First-principles data

compound	space group	system	theory	remark	A$_{iso}$(⁸⁹Y) [MHz]	anisotropic ⁸⁹Y hyperfine parameter b (A∥ = a + 2b) [MHz]
cubic Y$_{2}$O$_{3}$	Ia$\bar{3}$	Al$_\text{Y}$, charge +1, spin 1/2, on the Y site with 6 O at a mean 2.28 Å, about C1 symmetry, nucleus: Y with 6 O at 2.23 to 2.40 Å, 2.34 Å from the atom with the most spin	DD-PBE0 on HSE06 geometries	the isotropic part lacks core polarization	5.44	-0.16